Calculated properties

Compound & System & Theory & Remark & Segregation energy from layer 8 to layer 2, negative if favorable [eV] & Segregation energy from the eighth atomic layer to the fourth atomic layer (between the dimer rows) (negative if favourable) [eV] & Segregation energy from the eighth atomic layer to the fourth atomic layer (under a dimer row) (negative if favourable) [eV] & E_seg(8→6) (negative = favourable) [eV] \\
\hline
H-saturated 3C-SiC(001) (2×1) surface & neutral S atom on C's site, slab model with a 1.52 nm² lateral cell & r2SCAN+rVV10 & this method missed its lab check & -0.20 & 0.05 & 0.59 & 0.19 \\